Computed values

We ran LAK on r2SCAN geometries on an O atom (bonded to 2 In and 1 Zn; 2.70 Å from the defect) at an O vacancy holding one H (charge +1; as H on metal; the missing O was bonded to 1 In, 1 Ga and 2 Zn; nearest metals Zn at 1.8 Å, In at 2.2 Å, Zn at 2.3 Å, Zn at 3.0 Å and Ga at 3.1 Å) in amorphous InGaZnO4 cooled from the melt at 3 K/ps (remark: such values missed their lab check; a learned potential made the glass) and found that its quadrupole coupling C_Q of ¹⁷O is 5.02 MHz.
When an O atom (bonded to 4 In; 2.58 Å from the defect) at an O vacancy holding two H (charge 0; as two H on metals; the missing O was bonded to 4 In; nearest metals In at 2.0 Å, In at 2.2 Å, In at 2.3 Å, In at 2.6 Å and In at 3.7 Å) in amorphous form of In2O3 is calculated with r2SCAN meta-GGA (remark: such values missed their lab check; a learned potential made the glass), the quadrupole coupling C_Q of ¹⁷O is -1.20 MHz and the field-gradient asymmetry η is 0.49.
We ran HSE06 on r2SCAN geometries on an O atom (bonded to 2 In and 1 Zn; 3.01 Å from the defect) at an O vacancy holding one H (charge +1; as H on metal; the missing O was bonded to 3 In and 1 Zn; nearest metals Zn at 1.8 Å, In at 2.2 Å, In at 2.4 Å, In at 2.6 Å and In at 3.2 Å) in amorphous multicomponent oxide with In, Ga and Zn cations in a mole ratio of 2:1:2 (remark: such values missed their lab check; a learned potential made the glass) and found that its quadrupole coupling C_Q of ¹⁷O is 4.33 MHz.
We ran r2SCAN meta-GGA on an O atom (bonded to 2 In and 1 Zn; to 3 In and 1 Zn without the defect; 3.39 Å from the defect) at an O vacancy (charge 0; the missing O was bonded to 3 In and 1 Zn; nearest metals Zn at 1.8 Å, In at 2.0 Å, In at 2.5 Å, In at 2.7 Å and Zn at 2.8 Å) in amorphous indium-zinc oxide (1:1 In:Zn) (remark: such values missed their lab check; a learned potential made the glass) and found that its quadrupole coupling C_Q of ¹⁷O is 3.14 MHz and its field-gradient asymmetry η is 0.71.
We ran r2SCAN meta-GGA on an O atom (bonded to 2 In and 2 Zn at 1.94 to 2.13 Å) in amorphous multicomponent oxide with In, Ga and Zn cations in a mole ratio of 1:1:2 (quenched, defect-free, sample ID 6) (remark: such values missed their lab check; a learned potential made the glass) and found that its quadrupole coupling C_Q of ¹⁷O is 2.09 MHz and its field-gradient asymmetry η is 0.48.
When an O atom (bonded to 1 In and 2 Ga; to 2 In and 2 Ga without the defect; 3.48 Å from the defect) at an O vacancy holding two H (charge +2; as one H on metal and a hydroxyl; the missing O was bonded to 1 In and 3 Ga; nearest metals Ga at 1.9 Å, Ga at 2.2 Å, Ga at 2.3 Å, In at 2.5 Å and Ga at 3.6 Å) in amorphous indium-gallium oxide (1:5 In:Ga) is calculated with HSE06 on r2SCAN geometries (remark: such values missed their lab check; a learned potential made the glass), the quadrupole coupling C_Q of ¹⁷O is 5.41 MHz.
We ran HSE06 on r2SCAN geometries on an O atom (bonded to 2 In and 2 Ga; 2.51 Å from the defect) at an O vacancy (charge 0; the missing O was bonded to 1 In and 2 Ga; nearest metals Ga at 1.6 Å, Ga at 1.7 Å, In at 2.2 Å, In at 3.3 Å and Ga at 3.5 Å) in amorphous indium-gallium oxide (1:2 In:Ga) (remark: such values missed their lab check; a learned potential made the glass) and found that its quadrupole coupling C_Q of ¹⁷O is 2.73 MHz.
When an O atom (bonded to 1 In and 3 Zn at 2.02 to 2.16 Å) in amorphous multicomponent oxide with In, Ga and Zn cations in a mole ratio of 5:1:6 (quenched, defect-free, sample ID 4) is calculated with LAK on r2SCAN geometries (remark: such values missed their lab check; a learned potential made the glass), the quadrupole coupling C_Q of ¹⁷O is 3.05 MHz.
We ran LAK on r2SCAN geometries on an O atom (bonded to 2 Ga and 2 Zn; 3.81 Å from the defect) at interstitial H (charge -1; as a hydroxyl; nearest metals Ga at 2.4 Å, Zn at 2.5 Å, In at 3.1 Å, Ga at 3.4 Å and Zn at 3.7 Å) in amorphous multicomponent oxide with In, Ga and Zn cations in a mole ratio of 1:3:2 (remark: such values missed their lab check; a learned potential made the glass; it may ionize in a larger cell; metals trap two of the electrons, and in HSE06 such forms are almost never as stable as charge +1) and found that its quadrupole coupling C_Q of ¹⁷O is 2.86 MHz.
We ran LAK on r2SCAN geometries on an O atom (bonded to 2 Ga and 1 Zn; 3.77 Å from the defect) at interstitial H (charge -1; as a hydroxyl; nearest metals Zn at 2.4 Å, Zn at 2.4 Å, Zn at 2.6 Å, Ga at 2.7 Å and Ga at 2.8 Å) in amorphous In-Ga-Zn oxide (In:Ga:Zn = 1:3:6) (remark: such values missed their lab check; a learned potential made the glass; metals trap two of the electrons, and in HSE06 such forms are almost never as stable as charge +1; includes a lasting rearrangement of the glass) and found that its quadrupole coupling C_Q of ¹⁷O is 4.05 MHz.
When an O atom (bonded to 1 Ga and 3 Zn; 2.89 Å from the defect) at an O vacancy holding one H (charge +1; as H on metal; the missing O was bonded to 4 Zn; nearest metals Zn at 1.8 Å, Zn at 2.0 Å, Zn at 2.5 Å, Zn at 3.0 Å and Ga at 3.0 Å) in amorphous gallium-zinc oxide (1:2 Ga:Zn) is calculated with r2SCAN meta-GGA (remark: such values missed their lab check; a learned potential made the glass), the quadrupole coupling C_Q of ¹⁷O is 1.93 MHz and the field-gradient asymmetry η is 0.34.
When an O atom (bonded to 2 Ga and 1 Zn; to 3 Ga and 1 Zn without the defect; 1.91 Å from the defect) at an O vacancy (charge +2; the missing O was bonded to 1 Ga and 2 Zn; nearest metals Ga at 1.9 Å, Zn at 2.9 Å, Ga at 2.9 Å, Zn at 3.0 Å and Zn at 3.1 Å) in amorphous gallium-zinc oxide (2:1 Ga:Zn) is calculated with r2SCAN meta-GGA (remark: such values missed their lab check; a learned potential made the glass), the quadrupole coupling C_Q of ¹⁷O is 3.97 MHz and the field-gradient asymmetry η is 0.80.
When an O atom (bonded to 1 In and 2 Ga; 3.27 Å from the defect) at an O vacancy (charge +2; the missing O was bonded to 1 In and 2 Ga; nearest metals Ga at 2.4 Å, In at 2.5 Å, Ga at 2.9 Å, Ga at 2.9 Å and Ga at 3.3 Å) in amorphous multicomponent oxide with In, Ga and Zn cations in a mole ratio of 1:4:1 is calculated with LAK on r2SCAN geometries (remark: such values missed their lab check; a learned potential made the glass), the quadrupole coupling C_Q of ¹⁷O is 4.90 MHz.
When an O atom (bonded to 2 In and 1 Zn; 3.34 Å from the defect) at interstitial H (charge -1; as a hydroxyl; nearest metals Zn at 2.3 Å, Zn at 2.5 Å, In at 2.8 Å, In at 2.8 Å and Zn at 2.9 Å) in amorphous In-Ga-Zn oxide (In:Ga:Zn = 3:1:2) is calculated with HSE06 on r2SCAN geometries (remark: such values missed their lab check; a learned potential made the glass; it may ionize in a larger cell; metals trap two of the electrons, and in HSE06 such forms are almost never as stable as charge +1), the quadrupole coupling C_Q of ¹⁷O is -2.60 MHz.
When an O atom (bonded to 4 In at 2.06 to 2.23 Å) in amorphous multicomponent oxide with In, Ga and Zn cations in a mole ratio of 5:1:3 (quenched, defect-free, sample ID 3) is calculated with LAK on r2SCAN geometries (remark: such values missed their lab check; a learned potential made the glass), the quadrupole coupling C_Q of ¹⁷O is 1.60 MHz.
We ran r2SCAN with semicore states on an O atom (bonded to 2 In and 1 Ga at 1.84 to 2.38 Å) in amorphous indium-gallium oxide (3:1 In:Ga) (quenched, defect-free, sample ID 1) (remark: such values missed their lab check; a learned potential made the glass) and found that its quadrupole coupling C_Q of ¹⁷O is 5.22 MHz.
When an O atom (bonded to 3 Ga; 3.12 Å from the defect) at an O vacancy holding one H (charge +1; as H on metal; the missing O was bonded to 4 Ga; nearest metals Ga at 1.8 Å, Ga at 2.1 Å, Ga at 2.2 Å, Ga at 2.3 Å and Ga at 3.4 Å) in amorphous form of Ga2O3 is calculated with LAK on r2SCAN geometries (remark: such values missed their lab check; a learned potential made the glass), the quadrupole coupling C_Q of ¹⁷O is 4.72 MHz.
When an O atom (bonded to 2 Ga and 1 Zn; 2.94 Å from the defect) at an O vacancy (charge +2; the missing O was bonded to 2 In and 2 Ga; nearest metals Ga at 2.2 Å, In at 2.3 Å, In at 2.5 Å, Ga at 2.8 Å and Zn at 3.3 Å) in amorphous In-Ga-Zn oxide (In:Ga:Zn = 4:1:1) is calculated with LAK on r2SCAN geometries (remark: such values missed their lab check; a learned potential made the glass; includes a lasting rearrangement of the glass), the quadrupole coupling C_Q of ¹⁷O is 3.44 MHz.
We ran r2SCAN meta-GGA on an O atom (bonded to 2 Ga and 1 Zn at 1.85 to 1.95 Å) (the higher in coupling of 2 such) in amorphous gallium-zinc oxide (1:1 Ga:Zn) (quenched, defect-free, sample ID 1) (remark: such values missed their lab check; a learned potential made the glass) and found that its quadrupole coupling C_Q of ¹⁷O is 4.02 MHz and its field-gradient asymmetry η is 0.52.
When an O atom (bonded to 2 In, 1 Ga and 1 Zn at 1.96 to 2.14 Å) in amorphous In-Ga-Zn oxide (In:Ga:Zn = 4:2:3) (defect-free, quenched sample 6) is calculated with HSE06 on r2SCAN geometries (remark: such values missed their lab check; a learned potential made the glass), the quadrupole coupling C_Q of ¹⁷O is 1.94 MHz.
When an O atom (bonded to 3 In and 1 Zn; 3.14 Å from the defect) at interstitial H (charge +1; as a hydroxyl; nearest metals Zn at 2.4 Å, In at 2.6 Å, Zn at 2.6 Å, Ga at 2.7 Å and In at 2.8 Å) in amorphous multicomponent oxide with In, Ga and Zn cations in a mole ratio of 2:1:1 is calculated with HSE06 on r2SCAN geometries (remark: such values missed their lab check; a learned potential made the glass; includes a lasting rearrangement of the glass), the quadrupole coupling C_Q of ¹⁷O is -2.39 MHz.
When an O atom (bonded to 1 In, 2 Ga and 1 Zn; 2.73 Å from the defect) at an O vacancy (charge 0; the missing O was bonded to 1 In and 2 Ga; nearest metals Ga at 1.5 Å, Ga at 1.5 Å, In at 2.3 Å, Ga at 2.7 Å and Ga at 3.5 Å) in amorphous multicomponent oxide with In, Ga and Zn cations in a mole ratio of 2:3:1 is calculated with HSE06 on r2SCAN geometries (remark: such values missed their lab check; a learned potential made the glass; the sign means little, as η is near 1), the quadrupole coupling C_Q of ¹⁷O is -3.12 MHz.
When an O atom (bonded to 1 In and 3 Zn; 2.62 Å from the defect) at an O vacancy holding one H (charge +1; as H on metal; the missing O was bonded to 1 In and 3 Zn; nearest metals Zn at 1.6 Å, Zn at 2.3 Å, In at 2.3 Å, Zn at 2.9 Å and Zn at 3.6 Å) in amorphous indium-zinc oxide (1:2 In:Zn) is calculated with r2SCAN meta-GGA (remark: such values missed their lab check; a learned potential made the glass; includes a lasting rearrangement of the glass), the quadrupole coupling C_Q of ¹⁷O is 1.29 MHz and the field-gradient asymmetry η is 0.63.
When an O atom (bonded to 2 In and 2 Zn; 2.56 Å from the defect) at interstitial H (charge -1; as H on metal; nearest metals In at 1.9 Å, In at 1.9 Å, Ga at 2.7 Å, Zn at 3.0 Å and Zn at 3.0 Å) in amorphous multicomponent oxide with In, Ga and Zn cations in a mole ratio of 3:1:1 is calculated with HSE06 on r2SCAN geometries (remark: such values missed their lab check; a learned potential made the glass; usually not the lowest form at this charge; includes a lasting rearrangement of the glass), the quadrupole coupling C_Q of ¹⁷O is -2.24 MHz.